First-principles data

r2SCAN meta-GGA run on orthorhombic Au-Cd-In compound Au6CdIn (space group Amm2, no. 38) finished: rigidity modulus = 18 GPa, tensile modulus = 51 GPa
r2SCAN meta-GGA run on triclinic thulium zirconium oxide (Tm4Zr3O12) (space group P-1, no. 2) finished: rigidity modulus = 84 GPa, tensile modulus = 219 GPa
r2SCAN meta-GGA run on cubic barium iridium oxide (Ba4Ir6O19) (space group I23, no. 197) finished: rigidity modulus = 48 GPa, tensile modulus = 128 GPa
r2SCAN meta-GGA run on orthorhombic zirconium ruthenium phosphide finished: rigidity modulus = 116 GPa, tensile modulus = 295 GPa
r2SCAN meta-GGA run on orthorhombic calcium yttrium oxide (CaY4O6) (space group Cmcm, no. 63) finished: rigidity modulus = 51 GPa, tensile modulus = 137 GPa
r2SCAN+rVV10 run on rhombohedral cesium neodymium sulfide (CsNdS2) (space group R-3m, no. 166) finished: rigidity modulus = 26 GPa, tensile modulus = 65 GPa
r2SCAN+rVV10 run on rhombohedral BiCuP2Te6 (space group R-3, no. 148) finished: rigidity modulus = 13 GPa, tensile modulus = 33 GPa
r2SCAN+rVV10 run on tetragonal Li-Cu-Zn compound LiCu4Zn8 (space group I4/mmm, no. 139) finished: rigidity modulus = 49 GPa, tensile modulus = 126 GPa
r2SCAN meta-GGA run on Ta2Ga (space group I4/mcm) finished: rigidity modulus = 131 GPa, tensile modulus = 324 GPa
r2SCAN+rVV10 run on orthorhombic CBTS (space group Ama2, no. 40) finished: rigidity modulus = 27 GPa, tensile modulus = 70 GPa
GGA-PBEsol run on TiNb5C5 (space group Cm) finished: rigidity modulus = 177 GPa, tensile modulus = 432 GPa
r2SCAN meta-GGA run on tetragonal manganese boride (Mn5B3) (space group I4/mcm, no. 140) finished: rigidity modulus = 167 GPa, tensile modulus = 389 GPa
r2SCAN meta-GGA run on cubic yttrium scandium oxide (Y3Sc5O12) (space group Ia-3d, no. 230) finished: rigidity modulus = 66 GPa, tensile modulus = 171 GPa
r2SCAN+rVV10 run on tetragonal PbLaO2Cl (space group I4mm, no. 107) finished: rigidity modulus = 26 GPa, tensile modulus = 65 GPa
r2SCAN meta-GGA run on MgPtO3 (space group R-3) finished: rigidity modulus = 75 GPa, tensile modulus = 198 GPa
r2SCAN meta-GGA run on Ti2ZnSi4 (space group Cmcm) finished: rigidity modulus = 103 GPa, tensile modulus = 244 GPa